rhombohedral Na4Sc3RuO8 (sodium scandium ruthenium oxide) (space group R-3m) by r²SCAN => mean Bader charge (Na) 0.86 e, mean Bader charge (Sc) 2.05 e, mean Bader charge (Ru) 1.41 e, mean Bader charge (O) -1.37 e
Mg2Au2In (space group P4/mbm) by r²SCAN => quadrupole coupling size (Au) 135 MHz, highest NQR line (Au) 74.8 MHz
monoclinic Os2O5 (osmium oxide) (space group C2/c) by r²SCAN => field gradient Vzz (Os) 6.79 ×10²¹ V/m², field gradient's asymmetry (Os) 0.37, quadrupole coupling size (Os) 141 MHz, highest NQR line (Os) 72.2 MHz
hexagonal LaPt2Au3 intermetallic (space group P6/mmm) by r²SCAN => field gradient Vzz (Au) 25.4 ×10²¹ V/m², field gradient's asymmetry (Au) 0.66, quadrupole coupling size (Au) 336 MHz, highest NQR line (Au) 180 MHz
monoclinic MgO10P2Ti2 (space group P21/c), mobile electrons by HSE06 with spin–orbit coupling (remark: The electrons are so heavy that they may hop rather than move in bands, which the calculation assumes) => Seebeck coefficient at 300 K (doping 1e+18 per cm³) -691 μV/K, Seebeck coefficient at 300 K (doping 1e+19 per cm³) -493 μV/K, Seebeck coefficient at 300 K (doping 1e+20 per cm³) -298 μV/K, Seebeck coefficient at 300 K (doping 1e+21 per cm³) -120 μV/K
triclinic GaInSe2Te2Zn (space group P1) by r2SCAN+rVV10 => rms displacement at 298 K (Zn, a) 0.123 Å, rms displacement at 298 K (Zn, b) 0.123 Å, rms displacement at 298 K (Zn, c) 0.120 Å, rms displacement at 298 K (In, a) 0.113 Å, rms displacement at 298 K (In, b) 0.113 Å, rms displacement at 298 K (In, c) 0.115 Å
Ni2Rh4Pt3 (space group C2/m) by r2SCAN with spin–orbit coupling => magnetic anisotropy constant 1.35 MJ/m³, magnetic anisotropy energy 0.17 meV per magnetic atom, magnetic anisotropy field 6.3 T, magnetic hardness parameter 2.40, bound on the energy product 59 kJ/m³
tetragonal Y2Pd4AuGe3 (yttrium palladium gold germanide) (space group P-4m2) by r²SCAN => field gradient Vzz (Au) -8.90 ×10²¹ V/m², field gradient's asymmetry (Au) 0.00, quadrupole coupling size (Au) 118 MHz, highest NQR line (Au) 58.9 MHz